Crystal, Space group, System, Functional, Remark, CBM effective mass [m_0]
monoclinic ordered Hf0.5Ti0.5NBr, P2/m, -, rVV10, -, 1.39
tetragonal BaPbCl4 (barium lead chloride), P4/mmm, -, rSCAN, -, 0.45
tetragonal CsAgC2 (cesium silver carbide), P4/mmm, -, r2SCAN+SOC, -, 0.49
rhombohedral CaTlSeBr, R3m, -, r2SCAN, -, 1.16
monoclinic LaInF4 (lanthanum indium fluoride), C2/c, -, r2SCAN, -, 0.60
monoclinic ordered Mg0.25Zn0.75Se0.5Te0.5, Cm, -, r2SCAN, -, 0.18
Ca2LaTaO6, R-3, -, AM05, -, 0.84
orthorhombic YAgSSe, Cmm2, -, r2SCAN, -, 0.37
cubic Ca6HfS8 (calcium hafnium sulfide), Fm-3m, -, PBEsol, -, 0.52
monoclinic Sb2Te2Se, P21/m, -, HSE06, -, 0.18
monoclinic ordered Mg0.5Zn0.5Zr0.5Ti0.5N2, P2/m, -, PBEsol, -, 0.49
CsAgO2, C2/c, -, r2SCAN+D4, doubtful, 2.31
PbPtWO6, P312, -, PBEsol, -, 0.86
tetragonal ordered Sr0.5Ca0.5Cl2, P4/nmm, "superlattice, 2/2 stacking", PBEsol, doubtful, 0.83
La4TeSe3At4, Cm, -, r2SCAN+D4, -, 1.80
monoclinic CaPdO3 (calcium palladium oxide), C2/m, -, vdW-DF, -, 2.19